Computed values

Crystal & Space group & Method & Volumetric mass density [g/cm3] & Energy above the convex hull of competing phases [meV/atom] & Density of states at the Fermi level [per eV per atom] \\
\hline
Pr2Os3 & Immm & r2SCAN+rVV10 & 12.98 & 5 & 0.61 \\